First-principles data

compound; system; functional; remark; integrated s spin density within the atom's PAW sphere [electrons]; atomic p spin population (PAW sphere) [electrons]; d-orbital spin population in the atom's PAW sphere [electrons]
amorphous InGaZnO4; "Zn atom (neighbours O at 1.93, 1.95, 1.98 and 2.03 Å; H at 1.80 Å; nearest metal Ga at 2.74 Å; 1.8 Å from the defect) at interstitial H (charge 0; as H on metal; nearest metals Zn at 1.8 Å, Ga at 2.5 Å, Ga at 2.6 Å, Ga at 2.8 Å and Zn at 2.9 Å)"; HSE06 on r²SCAN geometries; "a learned potential made the glass; the structure isn't a minimum in HSE06; this form is never the stable one in HSE06"; -0.008; 0.005; 0.057